DFT-r2SCAN predicts that Pd₂AgBi (space group Fm3̄m) has a net magnetic moment of 0.00 μB per atom.
DFT-HSE06 predicts that ordered CuAlSe₀.₅S₁.₅ (space group C2) has a net magnetic moment of 0.00 μB per atom.
DFT-r2SCAN gives ZrCuSiAs (space group P4/nmm) a net magnetic moment of 0.00 μB per atom.
DFT-r2SCAN predicts that CaCu₄P₃ (space group P4/mmm) has a net magnetic moment of 0.00 μB per atom.
r2SCAN+rVV10 predicts that CaIn₄ (space group C2/m) has a net magnetic moment of 0.00 μB per atom.
DFT-HSE06 gives ZnMoO4 (space group P-1) a net magnetic moment of 0.00 μB per atom.
rev-vdW-DF2 predicts that CuAsTe (space group Pnma) has a net magnetic moment of 0.00 μB per atom.
r2SCAN+U+rVV10 gives La2MgNiO6 (space group C2/m) a net magnetic moment of 0.00 μB per atom.
r2SCAN+rVV10 gives PS₂ (space group P2₁) a net magnetic moment of 0.00 μB per atom.
DFT-r2SCAN predicts that Sc₂SnTe (space group R3̄m) has a net magnetic moment of 0.00 μB per atom.
DFT-r2SCAN predicts that Ca3Nb2O8 (space group I41/a) has a net magnetic moment of 0.00 μB per atom.
r2SCAN+rVV10 predicts that LiMgAlF₆ (space group P321) has a net magnetic moment of 0.00 μB per atom.
r2SCAN+rVV10 gives Zr₃Ni₃Sb₄ (space group I4̄3d) a net magnetic moment of 0.00 μB per atom.
r2SCAN+rVV10 gives Bi3SeS3 (space group P21/m) a net magnetic moment of 0.00 μB per atom.
DFT-r2SCAN predicts that ordered MgGe₀.₅Si₀.₅P₂ (space group I4̄) has a net magnetic moment of 0.00 μB per atom.
DFT-r2SCAN gives CoPdP (space group P4/nmm) a net magnetic moment of 0.00 μB per atom.
DFT-HSE06 gives Ba(N3)2 (space group P21/m) a net magnetic moment of 0.00 μB per atom.
DFT-r2SCAN gives alpha-cristobalite GaPO₄ a net magnetic moment of 0.00 μB per atom.
DFT-HSE06 gives TiMoN₂ (space group P6₃/mmc) a net magnetic moment of 0.12 μB per atom.
DFT-HSE06 gives antifluorite Mg₂Ge a net magnetic moment of 0.00 μB per atom.
DFT-HSE06 predicts that LiInP2O7 (space group P21) has a net magnetic moment of 0.00 μB per atom.
DFT-r2SCAN predicts that TiIn₃ (space group I4/mmm) has a net magnetic moment of 0.00 μB per atom.
r2SCAN+U gives CaCu2O4 (space group I41/a) a net magnetic moment of 0.00 μB per atom.
vdW-DF3-opt2 predicts that 1T-WS₂ (space group P3̄m1) has a net magnetic moment of 0.00 μB per atom.
DFT-r2SCAN gives CuHg2BSe4 (space group I-4) a net magnetic moment of 0.00 μB per atom.
DFT-r2SCAN predicts that KSc₃Se₄ (space group P6₃/mmc) has a net magnetic moment of 0.00 μB per atom.
DFT-HSE06 predicts that Pb₂Te₃O₈ (space group Cmcm) has a net magnetic moment of 0.00 μB per atom.
DFT-r2SCAN predicts that CuGaTeSe (space group I2₁2₁2₁) has a net magnetic moment of 0.00 μB per atom.
r2SCAN+U predicts that Fe₃CrV₄O₁₆ (space group P2/m) has a net magnetic moment of 0.08 μB per atom.
r2SCAN+U+rVV10 predicts that FeIrBr₆ (space group P3̄1c) has a net magnetic moment of 0.00 μB per atom.
DFT-HSE06 predicts that Y₆Pt₂C (space group C2/m) (remark: the magnetic order is undecided) has a net magnetic moment of 0.13 μB per atom.
r2SCAN+rVV10 predicts that rock-salt YAs (space group Fm-3m) has a net magnetic moment of 0.00 μB per atom.